PBEsol predicts that Al₂Ga₂O₈Si (C2/m, #12) (-0.8% uniaxial strain along [100]) has a maximum first-shell Al–neighbour separation r_max of 1.981 Å and a mean lateral strain ε_lat of 0.194 %.
LDA gives InGa₂Al₂P₅ (indium gallium aluminum phosphide) (Imm2, #44) (-3.6% biaxial strain in the (010) plane) a maximum first-shell Al–neighbour separation r_max of 2.343 Å and a strain perpendicular to the (010) plane of 2.661 %.
LDA gives Co₂Ni₅Al₇ intermetallic (P2/m, #10) (+2.4% biaxial strain in the (010) plane) a maximum first-shell Al–neighbour separation r_max of 2.958 Å and a strain perpendicular to the (010) plane of -2.390 %.
r2SCAN gives PtCu₂Al₃ intermetallic (Fmm2, #42) (at 1.5 GPa) a maximum first-shell Al–neighbour separation r_max of 3.260 Å and a ΔV/V of -1.060 %.
PBEsol gives Ti₂WAl₅ intermetallic (Pmm2, #25) (-2% biaxial strain in the (001) plane) a maximum first-shell Al–neighbour separation r_max of 2.943 Å and a strain perpendicular to the (001) plane of 1.961 %.
PBEsol predicts that Al₃AsGaP₃ (Cm, #8) (+1% biaxial strain in the (001) plane) has a maximum first-shell Al–neighbour separation r_max of 2.463 Å and a strain perpendicular to the (001) plane of -0.814 %.
PBEsol gives RhAl₅ intermetallic (Amm2, #38) a maximum first-shell Al–neighbour separation r_max of 2.963 Å.
PBEsol predicts that TaNbAl₆ intermetallic (C2/m, #12) (at 8 GPa) has a maximum first-shell Al–neighbour separation r_max of 2.817 Å and a ΔV/V of -5.143 %.
LDA predicts that In₂Al₅ intermetallic (C2/m, #12) (+0.5% biaxial strain in the (100) plane) has a maximum first-shell Al–neighbour separation r_max of 3.223 Å and a strain perpendicular to the (100) plane of -0.475 %.
PBE gives ScInAl₂N₄ (scandium indium aluminum nitride) (P2/m, #10) (+2% biaxial strain in the (001) plane) a maximum first-shell Al–neighbour separation r_max of 2.158 Å and a strain perpendicular to the (001) plane of -0.702 %.
PBE gives AlAsIn₃Sb₃ (Pmmm, #47) (+0.8% uniaxial strain along [100]) a maximum first-shell Al–neighbour separation r_max of 2.944 Å and a mean lateral strain ε_lat of -0.288 %.
PBE gives Al₄As₃P (Amm2, #38) (+0.75% biaxial strain in the (001) plane) a maximum first-shell Al–neighbour separation r_max of 2.493 Å and a strain perpendicular to the (001) plane of -0.716 %.
PBEsol predicts that InGa₃Al₂N₆ (indium gallium aluminum nitride) (Cm, #8) (+1% uniaxial strain along [010]) has a maximum first-shell Al–neighbour separation r_max of 1.949 Å and a mean lateral strain ε_lat of -0.254 %.
PBEsol gives La3Al3N2O6 (Cm) (-2.4% uniaxial strain along [001]) a maximum first-shell Al–neighbour separation r_max of 1.911 Å and a mean lateral strain ε_lat of 0.741 %.
PBE predicts that W₃Al intermetallic (Immm, #71) (+1.2% uniaxial strain along [001]) has a maximum first-shell Al–neighbour separation r_max of 3.186 Å and a mean lateral strain ε_lat of -0.374 %.
r2SCAN predicts that AgCuAl intermetallic (C2/m, #12) (+3% biaxial strain in the (001) plane) has a maximum first-shell Al–neighbour separation r_max of 3.101 Å and a strain perpendicular to the (001) plane of -5.657 %.